{"formula": "tetragonal Al₂InN₃", "sg": "No. 136", "xc": "DFT-r2SCAN", "total magnetic moment per atom [μ_B/atom]": 0.0}
{"formula": "triclinic Ba₇K₈Nb₈S₃₂Te", "sg": "No. 1", "xc": "DFT-r2SCAN", "total magnetic moment per atom [μ_B/atom]": 0.0}
{"formula": "NiAs-type NiSb", "xc": "DFT-PBEsol", "total magnetic moment per atom [μ_B/atom]": 0.0}
{"formula": "Ti6ON", "sg": "P-31c", "xc": "DFT-r2SCAN", "total magnetic moment per atom [μ_B/atom]": 0.0}
{"formula": "triclinic S₁₃V₇", "sg": "No. 1", "xc": "DFT-r2SCAN", "total magnetic moment per atom [μ_B/atom]": 0.5}
{"formula": "tetragonal GeO₃Sc₂Sr₂", "sg": "No. 129", "xc": "DFT-r2SCAN", "remark": "the magnetic order is undecided", "total magnetic moment per atom [μ_B/atom]": 0.0}
{"formula": "Lu2O2Se", "sg": "P-3m1", "xc": "DFT-r2SCAN", "total magnetic moment per atom [μ_B/atom]": 0.0}
{"formula": "tetragonal AgCsIn₄", "sg": "No. 129", "xc": "r2SCAN+rVV10", "total magnetic moment per atom [μ_B/atom]": 0.0}
{"formula": "rhombohedral B₂O₆SnZr", "sg": "No. 148", "xc": "DFT-r2SCAN", "total magnetic moment per atom [μ_B/atom]": 0.0}
{"formula": "CdCoS2", "sg": "R-3m", "xc": "r2SCAN+rVV10", "remark": "the magnetic order is undecided", "total magnetic moment per atom [μ_B/atom]": 0.0}
{"formula": "SrLaCu2Ge2N2", "sg": "P4mm", "xc": "DFT-r2SCAN", "total magnetic moment per atom [μ_B/atom]": 0.0}
{"formula": "orthorhombic K₂MoTe₂", "sg": "No. 64", "xc": "DFT-r2SCAN", "total magnetic moment per atom [μ_B/atom]": 0.0}
{"formula": "tetragonal HfO₄Ti", "sg": "No. 119", "xc": "DFT-r2SCAN", "total magnetic moment per atom [μ_B/atom]": 0.0}
{"formula": "orthorhombic AsBMoNbTa", "sg": "No. 63", "xc": "r2SCAN+rVV10", "total magnetic moment per atom [μ_B/atom]": 0.0}
{"formula": "CuSc5Hf2Ta8O32", "sg": "C2", "xc": "DFT-HSE06", "total magnetic moment per atom [μ_B/atom]": 0.0}
{"formula": "Ti2Ru3Sb2", "sg": "R3m", "xc": "DFT-r2SCAN", "total magnetic moment per atom [μ_B/atom]": 0.0}
{"formula": "ZrW2N4", "sg": "Pbcn", "xc": "DFT-r2SCAN", "total magnetic moment per atom [μ_B/atom]": 0.0}
{"formula": "Pb(CO3)2", "sg": "P21/c", "xc": "DFT-r2SCAN", "total magnetic moment per atom [μ_B/atom]": 0.0}
{"formula": "triclinic Bi₂O₅Ti", "sg": "No. 1", "xc": "DFT-r2SCAN", "total magnetic moment per atom [μ_B/atom]": 0.0}
{"formula": "tetragonal O₆TiW₂", "sg": "No. 136", "xc": "DFT-r2SCAN", "total magnetic moment per atom [μ_B/atom]": 0.0}
{"formula": "BaIr2Zn2", "sg": "I4/mmm", "xc": "DFT-r2SCAN", "total magnetic moment per atom [μ_B/atom]": 0.0}
{"formula": "TlGe3TaO9", "sg": "P-6c2", "xc": "DFT-r2SCAN", "total magnetic moment per atom [μ_B/atom]": 0.0}
{"formula": "tetragonal Ba₄O₁₀Sn₃", "sg": "No. 139", "xc": "DFT-r2SCAN", "total magnetic moment per atom [μ_B/atom]": 0.0}
{"formula": "orthorhombic Cu₃La", "sg": "No. 63", "xc": "r2SCAN+rVV10", "total magnetic moment per atom [μ_B/atom]": 0.0}
{"formula": "orthorhombic Al₂Te₄Zn", "sg": "No. 62", "xc": "HSE06+D3", "total magnetic moment per atom [μ_B/atom]": 0.0}
{"formula": "orthorhombic GaLa₃Pd", "sg": "No. 65", "xc": "DFT-r2SCAN", "total magnetic moment per atom [μ_B/atom]": 0.0}
{"formula": "monoclinic CuFO₃S", "sg": "No. 12", "xc": "DFT-r2SCAN", "total magnetic moment per atom [μ_B/atom]": 0.0}
{"formula": "tetragonal O₅TiW", "sg": "No. 85", "xc": "r2SCAN+U+rVV10", "total magnetic moment per atom [μ_B/atom]": 0.0}
{"formula": "orthorhombic AsNbO₅", "sg": "No. 62", "xc": "DFT-r2SCAN", "total magnetic moment per atom [μ_B/atom]": 0.0}
{"formula": "tetragonal Hg₃Na₂Sc₂", "sg": "No. 139", "xc": "r2SCAN+rVV10", "total magnetic moment per atom [μ_B/atom]": 0.0}
{"formula": "orthorhombic GaLa₃Se₆", "sg": "No. 36", "xc": "r2SCAN+rVV10", "total magnetic moment per atom [μ_B/atom]": 0.0}
{"formula": "Ti3VC3N", "sg": "Pmmm", "xc": "DFT-r2SCAN", "total magnetic moment per atom [μ_B/atom]": 0.0}